Computed values

1. CrAuSe2 in R-3m, #166: r2SCAN distance to the next valence band of its spin 0.00 eV
2. Al2SbAs in P-4m2, #115: r²SCAN+rVV10 bulk modulus 66 GPa